Simulation summary

At the r2SCAN+D4+SOC level, CuIn$_{2}$Sb$_{2}$ (001) in P2$_{1}$/c, No. 14 (5.6 Å film) (remark: doubtful: it includes the strain energy of another functional's geometry) shows a surface formation energy of 0.47 J/m^2.
At the WC level, Pt$_{3}$Au (110) in Pmmm, No. 47 (9.1 Å film) (remark: doubtful: it includes the strain energy of another functional's geometry) shows a surface formation energy of 1.60 J/m^2.
According to DFT-PBEsol, Mg$_{5}$Sc$_{3}$ (100) in I4/mmm, No. 139 (5.0 Å film) has a surface formation energy of 0.98 J/m^2.
At the DFT-PBEsol level, Y$_{3}$Sb$_{2}$S (10$\bar{1}$0) in P$\bar{3}$m1, No. 164 (10.8 Å film) shows a surface formation energy of 1.44 J/m^2.
At the hybrid DFT (HSE06) level, Ni$_{3}$AuBi$_{8}$ (0001) in R$\bar{3}$, No. 148 (7.5 Å film) (remark: doubtful: it includes the strain energy of another functional's geometry) shows a surface formation energy of 0.70 J/m^2.
At the DFT (r2SCAN) level, TaMoB (001) in Cmcm, No. 63 (6.3 Å film) shows a surface formation energy of 3.57 J/m^2.
At the hybrid DFT (HSE06) level, the (110) surface of Sc5ZrAu4 in P4/mmm (9.4 Å film) (remark: doubtful: it includes the strain energy of another functional's geometry) shows a surface formation energy of 1.21 J/m^2.
At the DFT (r2SCAN) level, Hf$_{4}$VGa$_{3}$ (100) in I4/mcm, No. 140 (10.4 Å film) shows a surface formation energy of 2.05 J/m^2.
Experiment gives Y2O3 (cubic, Ia-3) a mean surface energy of 1.66 J/m² (surface enthalpy). At the DFT-PBEsol level, hexagonal Y$_{2}$O$_{3}$ (10$\bar{1}$1) in P$\bar{3}$m1, No. 164 (22.1 Å film) shows a surface formation energy of 1.98 J/m^2.
According to DFT (LDA), the (010) surface of V4Rh in C2/m (8.3 Å film) (remark: doubtful: it includes the strain energy of another functional's geometry) has a surface formation energy of 3.00 J/m^2.
At the hybrid DFT (HSE06) level, TiVSn (001) in I4/mmm, No. 139 (14.3 Å film) (remark: doubtful: it includes the strain energy of another functional's geometry) shows a surface formation energy of 0.95 J/m^2.
At the DFT-PBEsol level, the (100) surface of CaIrB in C2/m (3.5 Å film) shows a surface formation energy of 1.78 J/m^2.